Computed values

| Compound | System | Functional | Remark | Net s spin on the atom (in its PAW sphere) [electrons] | Net p spin on the atom (in its PAW sphere) [electrons] | Net d spin on the atom (in its PAW sphere) [electrons] |
|---|---|---|---|---|---|---|
| amorphous InGaZnO4 quenched at 3 K/ps | Ga atom (neighbours O at 1.81, 1.83, 1.86 and 1.89 Å; nearest metal Zn at 2.68 Å; 3.72 Å from the defect) at an O vacancy (charge +1; the missing O was bonded to 2 Ga and 1 Zn; nearest metals Ga at 1.8 Å, Zn at 2.0 Å, Ga at 2.6 Å, Ga at 3.0 Å and Zn at 3.5 Å) | r²SCAN | a learned potential made the glass; this form is never the stable one in HSE06 | 0.003 | 0.002 | 0.001 |